First-principles data

Compound; Symmetry; Theory; Mean Bader atomic volume of scandium [Å3]; Mean Bader atomic volume of iron [Å3]; Mean Bader atomic volume of cobalt [Å3]; Mean Bader atomic volume of boron [Å3]
Sc2Fe5CoB2; P4/mbm, tetragonal; r2SCAN; 9.7; 12.6; 13.6; 10.1